Crystal & Case & Method & Remark & Passivation reaction energy (negative if exothermic) exchanging atoms with Si and α-Ga (Fermi level at mid-gap of Al0.25Ga0.75N) [eV] \\
\hline
Si substituting for the Ga of a Ga dangling bond with three N back-bonds near the interface of SiO2 on the polar faces of Al0.25Ga0.75N & 0.5 Å into the Al0.25Ga0.75N from interface 1, the metal face, (0001), of Al0.25Ga0.75N against SiO2 & HISS & one site in one model; a nearby site is lower; a lower state of another sort isn't counted; a hybrid's energy for a metal is a doubtful reference; not checked against measurements & 0.22 \\